With PET-MAD-S 1.6 (machine-learned potential), we obtain for a neutral Sc-on-Sn antisite (site 1 of 3) in ScRu3Sn2 [P-3m1] (36-atom cell, from the pure elements) a formation energy of 0.0 eV.
Calculations on a neutral scandium-on-lanthanum antisite (Sc_La) in LaScGa2 [Fm-3m] (32-atom cell, from the pure elements) with PET-OMat-S (machine-learned potential) yield a formation energy of 0.1 eV.
Calculations on a neutral missing lead atom (v_Pb) (next to 3 S and 3 Se) in ordered PbS0.5Se0.25Te0.25 [P-1] (32-atom cell, from the pure elements) with r2SCAN-L (remark: doubtful: it includes the strain energy of another functional's geometry) yield a formation energy of 2.5 eV.
Calculations on a neutral missing selenium atom (v_Se) in ordered WS1.5Se0.5 [Imm2] (24-atom cell, from the pure elements) with PET-OMat-S+D3(BJ) (machine-learned potential) yield a formation energy of 3.1 eV.
Calculations on a neutral missing vanadium atom (Va_V) (next to 8 V) in V2Ru [P-3m1] (36-atom cell, V-rich) with r2SCAN+SOC (remark: doubtful: it includes the strain energy of another functional's geometry) yield a formation energy of 2.4 eV.
With r2SCAN meta-GGA, we obtain for a neutral missing aluminum atom (v_Al) (next to 3 P and 1 Sb) in Al6P2AsSb3 [P3m1] (48-atom cell, from the pure elements) (remark: doubtful) a formation energy of 3.8 eV.
With GAM, we obtain for a neutral missing nitrogen atom (v_N) (site 2 of 3) in In3Al2N3As2 [Cm] (30-atom cell, from the pure elements) (remark: doubtful: it includes the strain energy of another functional's geometry) a formation energy of 1.3 eV.
Calculations on a neutral missing aluminum atom (v_Al) (site 2 of 5) in Y2CuAl7 [P4mm] (30-atom cell, from the pure elements) with optPBE-vdW (remark: doubtful: it includes the strain energy of another functional's geometry) yield a formation energy of 0.1 eV.